{"compound": "rhombohedral BiFeO3", "space_group": "R3c", "system": "tantalum-on-iron substitution, site fraction 1/6", "method": "LDA", "remark": "doubtful: the moment doesn't fit the electron count, so bands are partly filled on this k-mesh", "net spin moment of the cell [μB]": 4.041, "largest spin moment on one atom [μB]": 3.550}
{"compound": "Y2PdGa2", "space_group": "C2/m", "method": "HISS", "density of states within about 0.4 eV of the Fermi level [states/eV per atom]": 0.487}
{"compound": "(1 0 0)-oriented WPt2Ni surface", "space_group": "I4/mmm", "system": "3.8 Å slab", "method": "PBEsol", "work function [eV]": 5.52}
{"compound": "(1 1 0)-oriented Sc5Ru4Rh surface", "space_group": "P4/mmm", "system": "6.7 Å slab", "method": "HISS", "remark": "doubtful: it includes the strain energy of another functional's geometry", "surface energy [J/m²]": 2.22}
{"compound": "Cd3HgTe4", "space_group": "Amm2", "method": "PBEsol", "energy of mixing from CdTe and HgTe in the P42/mnm structure [meV/atom]": 3.613}
{"compound": "Ti2Se3", "space_group": "P21/m", "system": "neutral selenium-site vacancy (3-fold site), 30-site supercell", "method": "PBEsol", "density of states within about 0.4 eV of the Fermi level [states/eV per atom]": 0.806}
{"compound": "(0 1 0)-oriented CaBiO2Cl surface", "space_group": "P21/m", "system": "8.2 Å slab", "method": "LDA", "ionization potential [eV]": 6.26}
{"compound": "Al4In3GaN8", "space_group": "Cm", "method": "SevenNet-l3i5+D3(BJ) (machine-learned potential)", "energy of mixing from AlGaN2 and AlInN2 in the P3m1 structure [meV/atom]": 8.115}
{"compound": "MgBi2Te4", "space_group": "R-3m", "system": "free-standing 2D crystal, 1-layer slab", "method": "HISS", "remark": "doubtful", "mean electron mass [electron masses]": 0.12}
{"compound": "(10-10)-oriented Au5Al surface", "space_group": "P-62m", "system": "4.3 Å slab", "method": "EAM (force field)", "surface energy [J/m²]": 1.18}
{"compound": "Co2AlSi2", "space_group": "P-3m1", "system": "Mo substituting for Co, 8.33% Mo", "method": "PBEsol", "density of states within about 0.4 eV of the Fermi level [states/eV per atom]": 0.410}
{"compound": "In3Ga4AlN8", "space_group": "Pm", "system": "neutral aluminum-on-gallium antisite defect (site 2 of 4), 32-site supercell", "method": "HSE06", "calculated widest gap near the Fermi level [eV]": 1.988, "calculated gap between filled and empty levels [eV]": 1.988}
{"compound": "(0 1 0)-oriented BaAgSbSe3 surface", "space_group": "P21/m", "system": "6.3 Å slab", "method": "MACE-MPA-0 (machine-learned potential)", "surface energy [J/m²]": 0.41}
{"compound": "Mg2SeI2", "space_group": "P-3m1", "system": "free-standing 2D crystal, 3 layers thick", "method": "HSE06+D3", "calculated smallest direct gap [eV]": 3.921}
{"compound": "(1 0 0)-oriented CsCu2Cl2I surface", "space_group": "P21/m", "system": "7.1 Å slab", "method": "GAM", "remark": "doubtful: it includes the strain energy of another functional's geometry", "surface energy [J/m²]": 0.14}
{"compound": "V3RuNi3Si5", "space_group": "R3m", "system": "tantalum-on-vanadium substitution (site 2 of 3), site fraction 1/9", "method": "r2SCAN+rVV10", "density of states within about 0.4 eV of the Fermi level [states/eV per atom]": 0.450, "spin polarisation near the Fermi level [%]": 4.88, "net spin moment of the cell [μB]": 6.139, "largest spin moment on one atom [μB]": 0.991}
{"compound": "NbPd14Zn", "space_group": "P4/mmm", "method": "WC", "density of states within about 0.4 eV of the Fermi level [states/eV per atom]": 1.044}
{"compound": "FeNi3P2", "space_group": "C2/c", "system": "(001) surface, 10.3 Å film", "method": "PBEsol", "surface energy [J/m²]": 1.77}
{"compound": "W4SeS7", "space_group": "Cm", "method": "r2SCAN+D3(BJ)", "volume [Å³ per atom]": 18.3}
{"compound": "(1 1 0)-oriented SrNi4P2 surface", "space_group": "Cmmm", "system": "14.9 Å slab", "method": "WC", "remark": "doubtful: it includes the strain energy of another functional's geometry", "surface energy [J/m²]": 1.61}
{"compound": "VCo3Se4", "space_group": "P-43m", "system": "arsenic-on-selenium substitution, 12.5% As doping", "method": "r2SCAN", "calculated gap between filled and empty levels [eV]": 0.000}
{"compound": "Hf4CuZn3", "space_group": "P4/mmm", "system": "(110) surface, 9.1 Å film", "method": "r2SCAN+D3(BJ)", "density of states within about 0.2 eV of the Fermi level [states/eV per atom]": 0.954}
{"compound": "MnPd14Ga", "space_group": "P4/mmm", "system": "neutral Mn-on-Pd antisite (site 3 of 5), 32-atom cell, from the pure elements", "method": "HSE06", "remark": "doubtful: it includes the strain energy of another functional's geometry", "defect formation energy [eV]": -1.66}
{"compound": "LuF3", "space_group": "Pm-3m", "system": "oxygen-on-fluorine substitution, site fraction 1/24", "method": "r2SCAN", "lattice constant a [Å]": 4.270, "mean distance from the doped site to its 2 nearest neighbours [Å]": 2.159, "change in volume per atom [%]": 0.321}
{"compound": "Ti2Pd3Ag", "space_group": "P4/mmm", "method": "HSE06", "calculated band gap [eV]": 0.00}
{"compound": "(1 0 0)-oriented ThZn4 surface", "space_group": "I4/mmm", "system": "6.3 Å slab", "method": "optPBE-vdW", "density of states within about 0.2 eV of the Fermi level [states/eV per atom]": 0.949}
{"compound": "(0 1 0)-oriented SrCaO4 surface", "space_group": "C2/m", "system": "7.1 Å slab", "method": "r2SCAN+D4", "calculated band gap [eV]": 2.55}
{"compound": "(11-20)-oriented SrRhZnIn surface", "space_group": "R3m", "system": "6.6 Å slab", "method": "r2SCAN", "mean distance to the nearest neighbour [Å]": 2.720, "distance between the film's outermost nuclei [Å]": 4.650, "shortest distance between two atoms [Å]": 2.474}
{"compound": "Bi2Sb4SeTe8", "space_group": "C2/m", "system": "free-standing 2D crystal, 2 layers thick", "method": "SG4", "ionization potential [eV]": 4.78}
{"compound": "SrAuF4", "space_group": "I4/mcm", "system": "neutral strontium-site vacancy, 24-site supercell, all Δμ = 0 relative to the elemental phases", "method": "vdW-DF3-opt1", "remark": "doubtful: it includes the strain energy of another functional's geometry", "defect formation energy [eV]": 8.84}
{"compound": "LiMnAsO5", "space_group": "P-1", "system": "neutral As-on-Mn antisite (site 1 of 2), 32-atom cell", "method": "mBEEF", "net spin moment of the cell [μB]": 4.006, "largest spin moment on one atom [μB]": 3.225}
{"compound": "Cu2I4BrCl", "space_group": "Pm", "method": "SevenNet-l3i5 (machine-learned potential)", "volume [Å³ per atom]": 33.5}